Calculations on AsLi₈Sn (P-3m1, No. 164) with GGA-PBE yield a ΔEf of -0.4 eV atom⁻¹.